According to r²SCAN+rVV10, the (100) surface of Sc5Co2In4 (Pbam) (3.7 Å film) has a surface energy per unit area of 1.45 J/m². At the GGA-PBEsol level, a (0001) slab of Ca2Pd6Sn (P-3m1, no. 164) (slab thickness = 6.0 Å) shows a surface energy per unit area of 1.07 J/m².